Calculated properties

* amorphous mixed oxide of indium, gallium and zinc in the atomic proportions 3:1:2, In atom (bonded to 6 O; to 5 O without the defect; 3.99 Å from the defect) at an O vacancy holding two H (charge 0; as two H on metals; the missing O was bonded to 4 In; nearest metals In at 2.1 Å, In at 2.2 Å, In at 2.5 Å, In at 2.5 Å and Ga at 3.6 Å): DFT (r2SCAN) (remark: not checked against measurements; a learned potential made the glass; with the core hole its sign may differ) initial-state In 1s binding-energy shift (relative to its element's mean in the defect-free film) 0.14 eV, initial-state In 1s binding-energy shift (relative to the same atom without the defect) -0.06 eV